First-principles data

Calculations on the (001) surface of palladium monosilicide (PdSi) (Pmmn, orthorhombic) (5.0 Å thick film) with r2SCAN+rVV10 (remark: doubtful: it includes the strain energy of another functional's geometry) yield a surface energy of 1.39 J/m².

With MACE-MPA-0+D3(BJ) (machine-learned potential), we obtain for a SnGeO4(001) slab (P21/c, monoclinic) (10.3 Å thick film) a surface energy of 1.60 J/m².

Calculations on the (11-20) surface of tantalum phosphide (TaP) (P-6m2, hexagonal) (11.6 Å thick film) with r2SCAN (remark: doubtful: it includes the strain energy of another functional's geometry) yield a surface energy of 2.69 J/m².

Calculations on the (11-20) surface of wurtzite GaP (P63mc) (5.8 Å film) with revPBE yield a surface energy of 0.60 J/m². In experiments on GaP (F-43m), the surface energy is 2 J/m² (single crystal, (111) face, indentation bend fracture).

Calculations on a rutile hafnium oxide(001) slab (P42/mnm, tetragonal) (8.1 Å thick film) with LDA (remark: doubtful: it includes the strain energy of another functional's geometry) yield a surface energy of 2.35 J/m².

With PBEsol, we obtain for a NbTa5C3N3(010) slab (Amm2, orthorhombic) (4.5 Å thick film) a surface energy of 3.71 J/m².

With PBE, we obtain for the (010) surface of tantalum niobium nitride (Ta2Nb3N5) (Amm2, orthorhombic) (14.8 Å thick film) a surface energy of 3.06 J/m².

With PBEsol, we obtain for a Cr2SbTe(11-20) slab (P-6m2, hexagonal) (4.0 Å thick film) a surface energy of 0.68 J/m².

Calculations on a B31 nickel monosilicide(100) slab (7.7 Å thick film) with RPBE (remark: doubtful: it includes the strain energy of another functional's geometry) yield a surface energy of 1.99 J/m².

With r2SCAN, we obtain for the (010) surface of SnSiO4 (Cmmm) (6.5 Å film) a surface energy of 1.22 J/m².

Calculations on the (110) surface of rutile SnO2 (P42/mnm) (13.5 Å film) with rigid-ion Morse (force field) yield a surface energy of 1.90 J/m².

With PBEsol, we obtain for the (10-11) surface of strontium zinc antimonide (SrZn2Sb2) (P-3m1, trigonal) (6.9 Å thick film) a surface energy of 0.61 J/m².

With PBE, we obtain for the (11-20) surface of Ta-Al compound TaAl (P-6m2, hexagonal) (4.4 Å thick film) a surface energy of 1.93 J/m².

With PBEsol, we obtain for the (110) surface of In-Sn compound InSn (P4/mmm, tetragonal) (9.4 Å thick film) (remark: doubtful: it includes the strain energy of another functional's geometry) a surface energy of 0.58 J/m².

Calculations on the (100) surface of barium zirconate (BaZrO3) (I4/mcm, tetragonal) (9.0 Å thick film) with rigid-ion Morse (force field) (remark: doubtful) yield a surface energy of 2.13 J/m².

Calculations on a CrB-type niobium monoboride(001) slab (Cmcm, orthorhombic) (4.8 Å thick film) with PBEsol (remark: doubtful: it includes the strain energy of another functional's geometry) yield a surface energy of 3.60 J/m².

With LDA, we obtain for a Sn2GeSeTe2(11-20) slab (P3m1, trigonal) (6.4 Å thick film) (remark: doubtful: it includes the strain energy of another functional's geometry) a surface energy of 0.48 J/m².

With r2SCAN, we obtain for the (100) surface of Al2SeS (Pmn21) (7.5 Å film) (remark: doubtful: it includes the strain energy of another functional's geometry) a surface energy of 0.63 J/m².

Calculations on the (100) surface of MgZnF4 (Cmmm) (10.1 Å film) with PBE yield a surface energy of 0.48 J/m².

Calculations on a Pb4S2SeTe(11-20) slab (R3m, rhombohedral) (8.8 Å thick film) with PBE yield a surface energy of 0.22 J/m².

Calculations on the (100) surface of LiCuO2 (C2/m) (12.5 Å film) with SevenNet-0 (machine-learned potential) yield a surface energy of 0.19 J/m².

With PBE, we obtain for the (10-10) surface of NiAs-type CrTe (P63/mmc) (3.6 Å film) a surface energy of 0.37 J/m².

Calculations on the (110) surface of Co-Ti compound CoTi (Pm-3m, cubic) (8.3 Å thick film) with RPBE (remark: doubtful: it includes the strain energy of another functional's geometry) yield a surface energy of 1.74 J/m².

With r2SCAN, we obtain for the (100) surface of lanthanum iridium germanide (LaIrGe3) (I4mm, tetragonal) (8.8 Å thick film) a surface energy of 1.06 J/m².

Calculations on a GaInPAs(11-20) slab (P3m1, trigonal) (8.1 Å thick film) with r2SCAN (remark: doubtful: it includes the strain energy of another functional's geometry) yield a surface energy of 0.60 J/m².

Calculations on the (010) surface of calcium lead fluoride (CaPbF4) (P21/m, monoclinic) (3.8 Å thick film) with PET-MAD-S 1.6 (machine-learned potential) yield a surface energy of 0.34 J/m².

With PBE+D3, we obtain for the (110) surface of indium (In) (Im-3m, cubic) (8.1 Å thick film) (remark: doubtful: it includes the strain energy of another functional's geometry) a surface energy of 0.45 J/m². In experiments on In (phase not stated), the mean surface energy is 0.674 J/m² (high temperature, printed temperature unit doubtful).

Calculations on the (100) surface of titanium monosilicide (TiSi) (Cmmm, orthorhombic) (9.1 Å thick film) with PBEsol (remark: doubtful: it includes the strain energy of another functional's geometry) yield a surface energy of 1.91 J/m².

With RPBE, we obtain for the (111) surface of trinickel silicide (Ni3Si) (Pm-3m, cubic) (8.0 Å thick film) (remark: doubtful: it includes the strain energy of another functional's geometry) a surface energy of 1.81 J/m².

Calculations on the (001) surface of ZrTiSi4 (C2/m) (14.4 Å film) with PBEsol yield a surface energy of 1.68 J/m².

Calculations on the (11-20) surface of Mn-Co-Sn compound MnCoSn (P63/mmc, hexagonal) (6.4 Å thick film) with SevenNet-0 (machine-learned potential) yield a surface energy of 1.28 J/m².

With MEAM (force field), we obtain for the (110) surface of Mn-Co-Ni compound Mn2CoNi (P4/mmm, tetragonal) (8.1 Å thick film) a surface energy of 1.08 J/m².